[DFT (PBE)] Fe6 Ga2 Ge4 Y1 (Cmcm): enthalpy of formation = -0.27 eV per atom
[revPBE] D03 Ni3Sn: electronic density of states near the Fermi level (within about 0.2 eV) = 0.747 states/eV per atom, average electron speed at the Fermi level = 4.466 10⁵ m/s
[LDA+U] Cd1 O6 Sb1 Ta1 (F-43m): V/N = 13.1 Å³ per atom
[GFN1-xTB (tight binding)] TiS (P-6m2), -2% uniaxial strain along [0001]: lowest optical phonon frequency at Γ (imaginary shown as negative) = 248.6 cm-1
[r2SCAN meta-GGA] Bi2 Ni3 Sn2 (Cm), +1% uniaxial strain along [100]: electronic density of states near the Fermi level (within about 0.2 eV) = 0.486 states/eV per atom
[AM05] ordered CdS0.75Te0.25 (Cm): directional harmonic mean hole mass ⟨1/mh*⟩⁻¹ = 0.259 m0
[r2SCAN meta-GGA] Cr1 F12 K4 Pt1 (R-3m), +1.5% biaxial strain in the (0001) plane: largest local magnetic moment (spin contribution) = 1.651 Bohr magnetons, total energy per atom referenced to zero strain = 0.806 meV atom⁻¹, average in-plane stress (tensile positive) = 0.535 GPa
[DFT-LDA] Nb1 S4 V1, sheet, +2% biaxial strain in its plane: electronic density of states near the Fermi level (within about 0.2 eV) = 0.924 states/eV per atom, largest local magnetic moment (spin contribution) = 0.000 Bohr magnetons, total energy per atom referenced to zero strain = 10.37 meV atom⁻¹, mean in-plane stress (σxx + σyy)/2 (negative in compression) = 2.863 N/m